Calculated properties

a single Ru adatom on Cu(100) with 0.25 ML Ta substituted into the top layer was studied in r²SCAN+rVV10 (remark: not checked against measurements; the adatom is metastable, as it's lower once it enters or rearranges the surface; it may sink or react before it hops; the adatom is partly embedded, or the surface buckles under it; the added element's arrangement is assumed), where its E_d (hopping, easiest direction) equals 0.692 eV and its barrier for replacement of a surface-layer atom by the adatom (exchange process) equals 0.521 eV.
Within r²SCAN+rVV10, a lone Ru adatom on 3% biaxially compressed Co(0001) (remark: not checked against measurements) is found to have an E_d (hopping, easiest direction) of 0.033 eV.
Within RPBE, an Au monomer on Mo(110) (remark: the same calculation in r2SCAN+rVV10 missed its lab check on barriers) is found to have an E_d (hopping, easiest direction) of 0.168 eV.
Within r²SCAN+rVV10, a single Cu adatom on Ru(0001) with 0.25 ML Al substituted into the top layer (remark: not checked against measurements; the slab's magnetism may be an artefact; the added element's arrangement is assumed) is found to have an E_d (hopping, easiest direction) of 0.314 eV.